Calculated properties

binary-encounter-Bethe (BEB) theory on G0W0 levels//ωB97X-D3(BJ) predicts that gaseous AsCl2 (name: arsenic dichloride) (remark: not checked against measurements) has a total electron-impact ionization cross section Q_ion(10 eV) of 0.125 Å², a total electron-impact ionization cross section Q_ion(12 eV) of 0.423 Å², a total electron-impact ionization cross section Q_ion(15 eV) of 1.96 Å², a total electron-impact ionization cross section Q_ion(20 eV) of 4.69 Å², a total electron-impact ionization cross section Q_ion(30 eV) of 8.16 Å² and a total electron-impact ionization cross section Q_ion(50 eV) of 10.6 Å².
binary-encounter-Bethe (BEB) theory on Hartree-Fock orbitals with an ωB97M-V threshold gives gaseous S(OtBu)2 (name: bis(tert-butoxo)sulfur) (remark: not checked against measurements) a total electron-impact ionization cross section Q_ion(10 eV) of 0.429 Å², a total electron-impact ionization cross section Q_ion(12 eV) of 0.875 Å², a total electron-impact ionization cross section Q_ion(15 eV) of 2.52 Å², a total electron-impact ionization cross section Q_ion(20 eV) of 7.97 Å², a total electron-impact ionization cross section Q_ion(30 eV) of 16.7 Å² and a total electron-impact ionization cross section Q_ion(50 eV) of 24.5 Å².
binary-encounter-Bethe (BEB) theory on G0W0 levels//ωB97X-D3(BJ) gives gaseous InMe2(iBu) (name: isobutyldimethylindium) (remark: not checked against measurements) a total electron-impact ionization cross section Q_ion(10 eV) of 0.354 Å², a total electron-impact ionization cross section Q_ion(12 eV) of 1.10 Å², a total electron-impact ionization cross section Q_ion(15 eV) of 3.63 Å², a total electron-impact ionization cross section Q_ion(20 eV) of 8.95 Å², a total electron-impact ionization cross section Q_ion(30 eV) of 16.4 Å² and a total electron-impact ionization cross section Q_ion(50 eV) of 22.4 Å².
binary-encounter-Bethe (BEB) theory on G0W0 levels//ωB97X-D3(BJ) gives gaseous SiEtCl2 (name: dichloro(ethyl)silicon) (remark: not checked against measurements) a total electron-impact ionization cross section Q_ion(10 eV) of 0.161 Å², a total electron-impact ionization cross section Q_ion(12 eV) of 0.461 Å², a total electron-impact ionization cross section Q_ion(15 eV) of 2.28 Å², a total electron-impact ionization cross section Q_ion(20 eV) of 6.18 Å², a total electron-impact ionization cross section Q_ion(30 eV) of 11.5 Å² and a total electron-impact ionization cross section Q_ion(50 eV) of 15.4 Å².
binary-encounter-Bethe (BEB) theory on G0W0 levels//ωB97X-D3(BJ) predicts that gaseous SiH3(NHMe) (name: (methylamino)silane) (remark: not checked against measurements) has a total electron-impact ionization cross section Q_ion(10 eV) of 0.0778 Å², a total electron-impact ionization cross section Q_ion(12 eV) of 0.353 Å², a total electron-impact ionization cross section Q_ion(15 eV) of 1.39 Å², a total electron-impact ionization cross section Q_ion(20 eV) of 3.77 Å², a total electron-impact ionization cross section Q_ion(30 eV) of 7.14 Å² and a total electron-impact ionization cross section Q_ion(50 eV) of 9.66 Å².
binary-encounter-Bethe (BEB) theory on G0W0 levels//ωB97X-D3(BJ) predicts that gaseous Fe(C2Me2)(CO)3 (name: (2-butyne)tricarbonyliron) (remark: not checked against measurements) has a total electron-impact ionization cross section Q_ion(10 eV) of 0.433 Å², a total electron-impact ionization cross section Q_ion(12 eV) of 1.31 Å², a total electron-impact ionization cross section Q_ion(15 eV) of 2.63 Å², a total electron-impact ionization cross section Q_ion(20 eV) of 6.98 Å², a total electron-impact ionization cross section Q_ion(30 eV) of 14.1 Å² and a total electron-impact ionization cross section Q_ion(50 eV) of 20.7 Å².
binary-encounter-Bethe (BEB) theory on Hartree-Fock orbitals with an ωB97M-V threshold predicts that gaseous RuH2(CO)3 (name: tricarbonyldihydridoruthenium) (remark: not checked against measurements) has a total electron-impact ionization cross section Q_ion(10 eV) of 0.0819 Å² and a total electron-impact ionization cross section Q_ion(12 eV) of 0.472 Å².
binary-encounter-Bethe (BEB) theory on G0W0 levels//ωB97X-D3(BJ) predicts that gaseous GaCl(NH2)2 (name: diamidochlorogallium) (remark: not checked against measurements) has a total electron-impact ionization cross section Q_ion(10 eV) of 0.0206 Å², a total electron-impact ionization cross section Q_ion(12 eV) of 0.472 Å², a total electron-impact ionization cross section Q_ion(15 eV) of 1.94 Å², a total electron-impact ionization cross section Q_ion(20 eV) of 4.50 Å², a total electron-impact ionization cross section Q_ion(30 eV) of 8.01 Å² and a total electron-impact ionization cross section Q_ion(50 eV) of 10.9 Å².
binary-encounter-Bethe (BEB) theory on Hartree-Fock orbitals with an ωB97M-V threshold gives gaseous LaCl2(NHtBu) (name: (tert-butylamido)dichlorolanthanum) (remark: not checked against measurements) a total electron-impact ionization cross section Q_ion(10 eV) of 0.241 Å², a total electron-impact ionization cross section Q_ion(12 eV) of 0.750 Å², a total electron-impact ionization cross section Q_ion(15 eV) of 3.50 Å², a total electron-impact ionization cross section Q_ion(20 eV) of 8.90 Å², a total electron-impact ionization cross section Q_ion(30 eV) of 16.3 Å² and a total electron-impact ionization cross section Q_ion(50 eV) of 22.6 Å².
binary-encounter-Bethe (BEB) theory on G0W0 levels//ωB97X-D3(BJ) gives gaseous MoO2Cl(NEt2) (name: chloro(diethylamido)dioxomolybdenum) (remark: not checked against measurements) a total electron-impact ionization cross section Q_ion(10 eV) of 0.0344 Å², a total electron-impact ionization cross section Q_ion(12 eV) of 0.416 Å², a total electron-impact ionization cross section Q_ion(15 eV) of 2.50 Å², a total electron-impact ionization cross section Q_ion(20 eV) of 7.79 Å², a total electron-impact ionization cross section Q_ion(30 eV) of 15.6 Å² and a total electron-impact ionization cross section Q_ion(50 eV) of 22.3 Å².
binary-encounter-Bethe (BEB) theory on G0W0 levels//ωB97X-D3(BJ) gives gaseous Co(SiCl3)(CO) (name: carbonyl(trichlorosilyl)cobalt) (remark: not checked against measurements) a total electron-impact ionization cross section Q_ion(10 eV) of 0.166 Å², a total electron-impact ionization cross section Q_ion(12 eV) of 1.02 Å², a total electron-impact ionization cross section Q_ion(15 eV) of 3.71 Å², a total electron-impact ionization cross section Q_ion(20 eV) of 8.16 Å², a total electron-impact ionization cross section Q_ion(30 eV) of 14.3 Å² and a total electron-impact ionization cross section Q_ion(50 eV) of 19.3 Å².
binary-encounter-Bethe (BEB) theory on G0W0 levels//ωB97X-D3(BJ) gives gaseous ZnO (name: zinc monoxide) (remark: not checked against measurements; spin-contaminated) a total electron-impact ionization cross section Q_ion(10 eV) of 0.109 Å², a total electron-impact ionization cross section Q_ion(12 eV) of 0.346 Å², a total electron-impact ionization cross section Q_ion(15 eV) of 0.938 Å², a total electron-impact ionization cross section Q_ion(20 eV) of 1.87 Å², a total electron-impact ionization cross section Q_ion(30 eV) of 3.23 Å² and a total electron-impact ionization cross section Q_ion(50 eV) of 4.50 Å².